First-principles data

Within r2SCAN meta-GGA, Ti₂Nb₃Zn₃ (Pmmm) is found to have a worst-axis ρ0λ of 26.3 ×10⁻¹⁶ Ω m².